Simulation summary

formula & space group & system & method & remark & result \\
\hline
Ta2SnO6 & #15 & [010] axis strained uniaxially by +1% & r2SCAN meta-GGA & - & total energy per atom referenced to zero strain 0.628 meV per atom; uniaxial stress (tension positive) 1.561 GPa \\
YbLa2O4I & P4/mmm & +3% biaxial strain in the (001) plane, other dimensions held & r2SCAN meta-GGA & 4f levels left out & total energy per atom referenced to zero strain 21.69 meV per atom; mean in-plane stress σ∥ (positive = tensile) 5.843 GPa \\
Ti2Ta5 & #166 & +2% uniaxial deformation along [11-20], cell otherwise fixed & EAM (force field) & - & total energy per atom referenced to zero strain 5.387 meV per atom; uniaxial stress (tension positive) 4.731 GPa \\
FeCoNi2 & I4/mmm & -2.4% biaxial strain in the (001) plane & EAM (force field) & - & total energy per atom referenced to zero strain 6.390 meV per atom; mean in-plane stress σ∥ (positive = tensile) -4.189 GPa \\
AuIn & Pnma & +2.4% uniaxial strain along [100] & r²SCAN+SOC & doubtful & total energy per atom referenced to zero strain 1.988 meV per atom \\
In4P2BiSb & Pmm2 & -1% uniaxial strain along [100] & AM05 & doubtful: the k-mesh, or the interpolation on it, may be too coarse & total energy per atom referenced to zero strain 0.648 meV per atom; uniaxial stress (tension positive) -0.645 GPa \\
6H-SiC & P63mc & +3.6% shear strain between [11-20] and [1-100] & EDIP (force field) & - & total energy per atom referenced to zero strain 6.402 meV per atom; tangential stress 5.448 GPa \\
Sn5SiGe6 & #156 & (0001) plane strained biaxially by -3%, remaining dimensions unchanged & GFN1-xTB (tight binding) & - & total energy per atom referenced to zero strain 24.02 meV per atom; mean in-plane stress σ∥ (positive = tensile) -4.931 GPa \\
Ba3As2Sb & #189 & (10-10) plane strained biaxially by -3.6% & r2SCAN meta-GGA & - & total energy per atom referenced to zero strain 17.03 meV per atom; mean in-plane stress σ∥ (positive = tensile) -1.900 GPa \\
GaNbO4 & #12 & (001) plane strained biaxially by +4.5% & r2SCAN meta-GGA & - & total energy per atom referenced to zero strain 48.95 meV per atom; mean in-plane stress σ∥ (positive = tensile) 12.38 GPa \\
CuAg3Mo2Te8 & #22 & (010) plane strained biaxially by +2% & rev-vdW-DF2 & - & total energy per atom referenced to zero strain 4.156 meV per atom; mean in-plane stress σ∥ (positive = tensile) 1.105 GPa \\
VAu2 & #63 & (010) plane strained biaxially by +1.2% & HSE06 hybrid DFT & doubtful & total energy per atom referenced to zero strain 3.427 meV per atom; mean in-plane stress σ∥ (positive = tensile) 2.559 GPa \\
BeGa2Te4 & #82 & (001) plane strained biaxially by +2% & PET-OMat-S (machine-learned potential) & - & total energy per atom referenced to zero strain 4.070 meV per atom; mean in-plane stress σ∥ (positive = tensile) 1.065 GPa \\
InSb3S2Te4 & Pm & +2% biaxial strain in the (001) plane, other dimensions held & r²SCAN+D3(BJ) & - & total energy per atom referenced to zero strain 6.173 meV per atom; mean in-plane stress σ∥ (positive = tensile) 1.624 GPa \\
antifluorite Mg2C & - & [111] axis strained uniaxially by +2% & PBEsol+D3(BJ) & - & total energy per atom referenced to zero strain 2.357 meV per atom; uniaxial stress (tension positive) 2.935 GPa \\
ordered Ti0.5Zr0.5O2 & #12 & +3% uniaxial deformation along [001], cell otherwise fixed & PET-OMat-S (machine-learned potential) & - & total energy per atom referenced to zero strain 8.660 meV per atom; uniaxial stress (tension positive) 6.256 GPa \\
ScIn3AlN5 & Imm2 & +2% biaxial strain in the (001) plane & r²SCAN+SOC & - & total energy per atom referenced to zero strain 4.703 meV per atom; mean in-plane stress σ∥ (positive = tensile) 2.599 GPa \\
W3Pt & #223 & (001) plane strained biaxially by +2% & PET-OMAD-S (machine-learned potential) & - & total energy per atom referenced to zero strain 22.63 meV per atom; mean in-plane stress σ∥ (positive = tensile) 11.25 GPa \\
SrTa2O6 & #162 & (10-10) plane strained biaxially by -1.2% & r2SCAN meta-GGA & - & total energy per atom referenced to zero strain 2.443 meV per atom; mean in-plane stress σ∥ (positive = tensile) -2.034 GPa \\
GeAs4STe6 & P-3m1 & +1.5% biaxial strain in the (0001) plane, other dimensions held & SCAN+rVV10 & - & total energy per atom referenced to zero strain 4.502 meV per atom; mean in-plane stress σ∥ (positive = tensile) 1.835 GPa \\
cubic LaAlO3 & #221 & (001) plane strained biaxially by +2%, remaining dimensions unchanged & PBEsol+D3(BJ) & - & total energy per atom referenced to zero strain 12.66 meV per atom; mean in-plane stress σ∥ (positive = tensile) 9.069 GPa \\
ordered Cd0.125Hg0.125Zn0.75Te & #8 & [010] axis strained uniaxially by +3% & PET-OMAD-S (machine-learned potential) & - & total energy per atom referenced to zero strain 4.028 meV per atom; uniaxial stress (tension positive) 1.423 GPa \\
ordered Ga1.75Al0.25NP & #156 & under +1.12% shear between [0001] and [11-20] & PET-OMat-S (machine-learned potential) & - & total energy per atom referenced to zero strain 0.302 meV per atom; tangential stress 0.542 GPa \\
Co2Ni3Si10 & #71 & (001) plane strained biaxially by +2.4% & MACE-MPA-0 (machine-learned potential) & - & total energy per atom referenced to zero strain 12.27 meV per atom; mean in-plane stress σ∥ (positive = tensile) 5.824 GPa \\